Relaxed structures from a DFT study of the gas-phase protolysis Al(C2H5)3 + CH3SH → Al(C2H5)2(CH3S) + C2H6

They can include metastable forms and fragments. Learned potentials proposed many of the starting structures.

A free molecule (1 Al, 5 C, 13 H and 1 S atoms, singlet), relaxed in ωB97X-D3(BJ):
20
pbc="F F F"
Al -0.014 -0.183 0.119
C -0.069 1.749 -0.173
H 0.506 2.244 0.632
H -1.106 2.105 -0.032
C 0.464 2.182 -1.549
H 0.433 3.276 -1.689
H -0.12 1.734 -2.37
H 1.509 1.866 -1.698
C 0.722 -1.468 -1.151
H 0.191 -1.343 -2.114
H 1.767 -1.179 -1.374
C 0.657 -2.933 -0.691
H -0.381 -3.249 -0.496
H 1.212 -3.086 0.249
H 1.077 -3.628 -1.437
C -1.412 0.502 2.808
H -1.733 0.219 3.82
H -0.624 1.263 2.893
H -2.272 0.93 2.277
S -0.807 -1 1.977

The reactants' complex (1 Al, 7 C, 19 H and 1 S atoms, singlet), relaxed in ωB97X-D3(BJ):
28
pbc="F F F"
Al -0.518 0.366 0.266
C 0.939 0.944 1.475
H 0.457 1.476 2.318
H 1.436 0.077 1.95
C 1.98 1.871 0.83
H 2.764 2.206 1.532
H 1.508 2.777 0.415
H 2.503 1.385 -0.015
C -1.203 1.704 -1.019
H -0.358 2.258 -1.472
H -1.763 2.472 -0.451
C -2.105 1.131 -2.123
H -2.984 0.617 -1.698
H -2.484 1.899 -2.819
H -1.578 0.379 -2.738
C -1.737 -1.045 0.92
H -2.261 -0.641 1.808
H -2.535 -1.236 0.18
C -1.058 -2.371 1.298
H -1.748 -3.097 1.764
H -0.635 -2.876 0.411
H -0.227 -2.219 2.01
C 2.158 -1.68 -0.508
H 1.733 -2.492 0.095
H 2.902 -2.09 -1.203
H 2.608 -0.936 0.159
S 0.78 -0.964 -1.426
H 1.425 0.085 -1.961
